At the r2SCAN on r2SCAN+rVV10 geometries level, one HCl molecule in a-BN with sp² hybridization (remark: not checked against measurements; the glass is a bond-switching model; for the intact gas, which may also react with the glass) shows a solution energy at the lowest site (from the free gas, negative if bound, median over 5 cells) of -0.08 eV. According to r2SCAN+rVV10, a C atom (in C6H16NSi; bonded to H, 2 C and N; one of 2 alike) of reacted SiH3(NiPr2) (split into C6H16NSi (on Si) and H (on Si)) on bare Si(100) p(2×2) surface with tilted dimers (θ = 0.85 nm⁻²) (remark: other products may be lower) has a bond length C-H of 1.09 Å, a shortest bond length C-C of 1.52 Å, a longest bond length C-C of 1.53 Å, a bond length C-N of 1.53 Å and a height above the adsorbate-free surface's top heavy atom of 1.9 Å. According to RPBE on rescaled r2SCAN geometries, Cl$_{i}$ in TaC (tantalum(IV) carbide) (Fm$\bar{3}$m, no. 225) (Cl on the C site with the host atom pushed off it, p(HCl) = p(H$_2$) = 1 bar, assuming no compound formation) (remark: not checked against measurements; the small cell strains the interstitial, raising its energy) has a log10 of the solubility in Cl atoms per host atom (100 °C) of -131.3, a log10 of the solubility in Cl atoms per host atom (400 °C) of -74.8 and a log10 of the solubility in Cl atoms per host atom (800 °C) of -48.5. At the ωB97M-V/SMD//B3LYP-D4 level, aqueous-phase Si–H scission of Si(OH)F$_2$-H by HF (extra explicit waters: 3, etchant: 1 M, mechanism: associative) (remark: this method missed its lab check) shows a Gibbs energy barrier at 25 °C (largest rise from the reactants or any minimum reached first) of 63.7 kJ/mol, a log10 of the Eyring rate per bond in s⁻¹ (25 °C, 1 mol/L of etchant) of 1.6 and a log10 of the second-order Eyring rate constant per bond in L mol⁻¹ s⁻¹ (25 °C, dilute limit) of 1.6. At the optB88-vdW//r2SCAN+rVV10 level, the reaction [C2H3O2]* + Ru(PhEt)(Et-chd) → [C2H3O2]Ru(PhEt)* + Et-chd (Ru(PhEt)(Et-chd) = (1-ethyl-1,4-cyclohexadiene)(ethylbenzene)ruthenium) at a full inhibitor layer of acetic acid (bound by AcOH + NH2* → C2H3O2* + NH3; 4.3 per nm²) on amorphous Si3N4 with 4.3 NH2 and 4.3 NH per nm² (1.16 nm² cell) (remark: not checked against measurements; from a constrained structure, not a true saddle; its edge-sharing tetrahedra may be unusually reactive; one patch of a glass that a learned potential made; the products lie above the transition state; the slab has a lower form) shows a transition-state energy (relative to the separated reactants) of 1.25 eV. At the r2SCAN+rVV10 level, one CO molecule on free-standing pristine hexagonal bilayer SiO2 (in its well within the opening) shows a widening of the opening (mean in-plane move of the nearest atoms away from the guest) of 0.01 Å, a largest displacement of an atom of the sheet of 0.03 Å and a net spin moment of 0.00 μB. At the r2SCAN-D4/SMD//B3LYP-D4 level, the aqueous cleavage of the Si-N bond of Si(SiH3)(NH2)2-NHSiH3 (a cluster model of silicon-rich nitride) by HF (+3 explicit H2O, 1 M etchant, associative route, 2nd alternative to the lowest route found) (remark: this method missed its lab check; ωB97M-V's Si-N barriers are far below those from measured etch rates) shows a Gibbs energy barrier at 25 °C (largest rise from the reactants or any minimum reached first) of 80.0 kJ/mol. At the transition-state theory on r2SCAN+rVV10 level, an individual Cu ad-atom on Cu(100) whose topmost layer has one in four atoms replaced by Ni (remark: not checked against measurements; the added element's arrangement is assumed) shows a rate per path of hopping in the easiest direction (25 °C) of 1.6 s⁻¹, a rate per path of hopping in the easiest direction (100 °C) of 480 s⁻¹, a rate per path of hopping in the easiest direction (250 °C) of 330000 s⁻¹ and a rate per path of hopping in the easiest direction (400 °C) of 1.2e+07 s⁻¹. According to r2SCAN, D024 TiPd3 (P63/mmc) has a lattice constant a of 5.507 Å and a lattice constant c of 8.991 Å. Measurements on it find a = 5.49, c = 8.98 Å (DO24). According to ωB97X-D3(BJ), gaseous Mg(iPr)Cl⁻ (doublet, anion of: chloro(isopropyl)magnesium) has a Mg-C distance (center to ligand) of 2.160 Å, a Mg-Cl distance of 2.324 Å and a C-Mg-Cl angle of 113 degrees. At the rev-vdW-DF2 level, the reaction C$_2$H$_5$(a) → CH$_3$CH(a) + H(a) on δ-Ni$_2$Si(100), Ni termination, b < a < c axis convention (remark: not checked against measurements) shows a reaction energy (each species adsorbed separately) of 0.37 eV. At the rev-vdW-DF2 level, the transition state for diffusion of C into the stepped Ir(211) surface (1.4 C atoms per nm², between the lowest-energy site up to 2.15 Å below the surface and the lowest-energy site 2.15–4.3 Å below it) shows a vibrational frequency of C in the fixed host (lower of two modes across the path) of 803 cm⁻¹ and a vibrational frequency of C in the fixed host (higher of two modes across the path) of 894 cm⁻¹.